Simulation summary

- Ca2PdCu4Ge3 [P-4m2]: r2SCAN ΔHf -0.38 eV atom⁻¹
- CeLi8O6 [#148]: r²SCAN shifted to the HSE06 gap direct optical absorption onset E_onset at 1 μm⁻¹ 4.93 eV, calculated absorption edge offset above Eg 0.34 eV, direct optical absorption onset E_onset at 10 μm⁻¹ 5.12 eV, optical absorption coefficient for vertical transitions at a wavelength of 589 nm 0.00 per μm, photovoltaic efficiency limit of a 0.5 μm film from direct optical transitions 0.0 %